With r2SCAN meta-GGA, we obtain for the Σ17 (223)[1-10] symmetric tilt grain boundary in fcc Ir (remark: not checked against measurements) a separation work of 4.28 J/m^2.
With r2SCAN meta-GGA, we obtain for hcp Re (112̄2)[11̄00] symmetric tilt grain boundary (remark: not checked against measurements) a separation work of 6.84 J/m^2.
With RPBE, we obtain for the (213) twin boundary in C11b MoSi2 (remark: not checked against measurements) a separation work of 3.45 J/m^2.
With r2SCAN meta-GGA, we obtain for the Σ55 (756)[11-2] symmetric tilt grain boundary in bcc Nb (remark: not checked against measurements; the work of separation may be too high) a separation work of 3.82 J/m^2.
Calculations on the Σ67 (337)[1-10] symmetric tilt grain boundary in rock-salt ZrN with r2SCAN meta-GGA (remark: not checked against measurements; a lower structure may exist; may depend on the cell's size) yield a separation work of 2.64 J/m^2.
With DFT (PBEsol), we obtain for the Σ3 ATGB with boundary planes (111̄) and (1̄1̄5) and tilt axis [11̄0] in cubic rock-salt HfN (remark: not checked against measurements) a separation work of 2.94 J/m^2.
With r2SCAN meta-GGA, we obtain for the Σ13 (001) twist grain boundary in fcc Al (remark: not checked against measurements) a separation work of 1.67 J/m^2.
With DFT (PBEsol), we obtain for the Σ83 (119)[1-10] symmetric tilt grain boundary in fluorite NiSi2 (remark: not checked against measurements) a separation work of 2.67 J/m^2.